Calculated properties

encounter complex in the gas-phase protolytic reaction of MoO2(OH)Br with H2O yielding MoO2(OH)2 and HBr, singlet state
functional: ωB97X-D3(BJ)
distance between the Mo and Br atoms whose bond is broken in the reaction: 2.44 angstrom
Mo-Br Mayer bond order (bond broken by the reaction): 0.93
distance between the H and O atoms whose bond is broken in the reaction: 0.97 angstrom
H-O Mayer bond order (bond broken by the reaction): 0.97
Mo–O separation for the bond created by the reaction: 2.64 angstrom
Mo–O Mayer BO (bond made in the reaction): 0.20